When LaCuAlSi2 (100) (I-4m2) (6.1 Å slab) is calculated with r2SCAN+SOC, the electronic DOS in a window of about ±0.2 eV centered on the Fermi energy is 0.533 states/eV per atom.
When the (001) surface of Pt2Pd5 (C2/m) (18.2 Å film) is calculated with WC, the electronic DOS in a window of about ±0.2 eV centered on the Fermi energy is 1.951 states/eV per atom.
When Ba2Zn (I4/mmm) is calculated with vdW-DF3-opt1, the electronic DOS in a window of about ±0.2 eV centered on the Fermi energy is 1.052 states/eV per atom and the Fermi velocity averaged over the Fermi surface is 3.996 10⁵ m/s.
We ran r2SCAN+rVV10 on the (110) surface of CoAgCu4 (P4mm) (7.3 Å film) and found that its electronic DOS in a window of about ±0.2 eV centered on the Fermi energy is 0.417 states/eV per atom and its largest local spin magnetic moment μ_spin is 2.012 μB.
We ran DFT (PBEsol) on the (110) surface of CaIrO3 (Cmcm) (9.0 Å film) (remark: doubtful) and found that its electronic DOS in a window of about ±0.2 eV centered on the Fermi energy is 0.473 states/eV per atom and its largest local spin magnetic moment μ_spin is 0.000 μB.
We ran r2SCAN meta-GGA on BaRhCu2 (11-20) (R3m) (4.3 Å slab) and found that its electronic DOS in a window of about ±0.2 eV centered on the Fermi energy is 0.565 states/eV per atom.
We ran DFT-LDA on Y3MnAl3Si2 (P-62m) (remark: not the ground state) and found that its electronic DOS in a window of about ±0.2 eV centered on the Fermi energy is 0.611 states/eV per atom, its spin polarisation near the Fermi level is -62.18 % and its largest local spin magnetic moment μ_spin is 2.006 μB.
When a 2D sheet of ScGeTe3 (P2_1/m) (number of layers: 2) is calculated with r2SCAN meta-GGA, the electronic DOS in a window of about ±0.2 eV centered on the Fermi energy is 0.360 states/eV per atom.
When Mo3GeSi5 (Imm2) is calculated with DFT (PBEsol), the electronic DOS in a window of about ±0.2 eV centered on the Fermi energy is 0.090 states/eV per atom.
We ran DFT (PBEsol) on TiIrZn2 (P2_1/m) and found that its electronic DOS in a window of about ±0.2 eV centered on the Fermi energy is 0.406 states/eV per atom.
We ran DFT-LDA on the (001) facet of V (vanadium) (Pm-3n) (11.2 Å slab) and found that its electronic DOS in a window of about ±0.2 eV centered on the Fermi energy is 1.559 states/eV per atom.
When a slab model of the (0001) surface of VSn2 (thickness of about 7 Å, with substitution of the outermost Sn by Pb) is calculated with DFT-LDA (remark: doubtful), the electronic DOS in a window of about ±0.2 eV centered on the Fermi energy is 1.331 states/eV per atom and the spin polarisation near the Fermi level is 28.38 %.
We ran r2SCAN meta-GGA on Sc3GaO (10-10) (P6_3/mmc) (15.8 Å slab) and found that its electronic DOS in a window of about ±0.2 eV centered on the Fermi energy is 0.958 states/eV per atom.
When a 2D sheet of ordered Hf0.5Zr0.5VSe4 (C2/m) (1-layer) is calculated with rVV10, the electronic DOS in a window of about ±0.2 eV centered on the Fermi energy is 0.481 states/eV per atom, the spin polarisation near the Fermi level is 78.70 % and the largest local spin magnetic moment μ_spin is 1.247 μB.
We ran r2SCAN meta-GGA on Ti6N5 (110) (C2/m) (12.8 Å slab) and found that its electronic DOS in a window of about ±0.2 eV centered on the Fermi energy is 0.487 states/eV per atom.
We ran r2SCAN meta-GGA on the (11-20) facet of Cr2AlC (chromium aluminum carbide) (R-3m) (7.0 Å slab) and found that its electronic DOS in a window of about ±0.2 eV centered on the Fermi energy is 0.479 states/eV per atom, its spin polarisation near the Fermi level is 20.75 % and its largest local spin magnetic moment μ_spin is 2.701 μB.
We ran DFT-LDA on NbRhSb (F-43m) and found that its electronic DOS in a window of about ±0.2 eV centered on the Fermi energy is 1.452 states/eV per atom, its Fermi velocity averaged over the Fermi surface is 2.004 10⁵ m/s and its largest local spin magnetic moment μ_spin is 0.000 μB.
When a slab model of the (110) surface of TiRu2Ge (thickness of about 8 Å, with substitution of the outermost Ge by Si) is calculated with WC, the electronic DOS in a window of about ±0.2 eV centered on the Fermi energy is 0.524 states/eV per atom.
We ran vdW-DF-cx on CrWN2 (11-20) (R3m) (7.1 Å slab) (remark: not the ground state) and found that its electronic DOS in a window of about ±0.2 eV centered on the Fermi energy is 0.625 states/eV per atom, its spin polarisation near the Fermi level is 16.06 % and its largest local spin magnetic moment μ_spin is 3.435 μB.
When HfTiBi (100) (Pnma) (10.9 Å slab) is calculated with r2SCAN+SOC, the electronic DOS in a window of about ±0.2 eV centered on the Fermi energy is 0.854 states/eV per atom.
When Fe3Pt (100) (I4/mmm) (3.7 Å slab) is calculated with HSE06 hybrid DFT (remark: doubtful: the run may have ended in a false, metastable or unconverged electronic or spin state), the electronic DOS in a window of about ±0.2 eV centered on the Fermi energy is 0.341 states/eV per atom, the spin polarisation near the Fermi level is -36.24 % and the largest local spin magnetic moment μ_spin is 3.399 μB.
When Y3PdZn3Si2 (10-10) (P-62m) (5.9 Å slab) is calculated with r2SCAN meta-GGA, the electronic DOS in a window of about ±0.2 eV centered on the Fermi energy is 0.528 states/eV per atom.
When a slab model of the (101) surface of V6Ga2C (thickness t ≈ 9 Å (ordered-cell indices)) is calculated with DFT (PBEsol) (remark: doubtful: the average over energy may be far from the value at the Fermi level itself, and can even change the other way), the electronic DOS in a window of about ±0.2 eV centered on the Fermi energy is 0.842 states/eV per atom.
We ran r2SCAN+D3(BJ) on Ca3Sn (0001) (P6_3/m) (11.0 Å slab) and found that its electronic DOS in a window of about ±0.2 eV centered on the Fermi energy is 0.635 states/eV per atom.
We ran r2SCAN meta-GGA on Ni4Cu5 (110) (I4/mmm) (10.5 Å slab) and found that its electronic DOS in a window of about ±0.2 eV centered on the Fermi energy is 0.798 states/eV per atom, its spin polarisation near the Fermi level is -61.46 % and its largest local spin magnetic moment μ_spin is 0.822 μB.
When ThCr2Si2-type BaRu2As2 (I4/mmm) is calculated with DFT (PBEsol), the electronic DOS in a window of about ±0.2 eV centered on the Fermi energy is 0.345 states/eV per atom.
We ran HSE06 hybrid DFT on SrPd2In (10-10) (P6_3/mmc) (4.0 Å slab) (remark: doubtful) and found that its electronic DOS in a window of about ±0.2 eV centered on the Fermi energy is 0.454 states/eV per atom.
When the (001) surface of CoPt (P4/nmm) (7.2 Å film) is calculated with DFT (PBEsol), the electronic DOS in a window of about ±0.2 eV centered on the Fermi energy is 1.187 states/eV per atom, the spin polarisation near the Fermi level is -52.63 % and the largest local spin magnetic moment μ_spin is 1.868 μB.
When Hf2MoIn (110) (P4/mmm) (7.2 Å slab) is calculated with MGGAC, the electronic DOS in a window of about ±0.2 eV centered on the Fermi energy is 0.945 states/eV per atom.
When a slab model of the (100) surface of YAu (thickness of about 11 Å, with substitution of the outermost Au by Pd) is calculated with DFT-LDA, the electronic DOS in a window of about ±0.2 eV centered on the Fermi energy is 0.669 states/eV per atom.
We ran HSE12s on Ti3W4 (0001) (R-3m) (6.3 Å slab) and found that its electronic DOS in a window of about ±0.2 eV centered on the Fermi energy is 0.970 states/eV per atom.
When a slab model of the (001) surface of Mo2Pd3 (slab thickness ca. 10 Å, Miller indices {100} referred to the underlying cubic lattice) is calculated with DFT (PBEsol), the electronic DOS in a window of about ±0.2 eV centered on the Fermi energy is 0.881 states/eV per atom.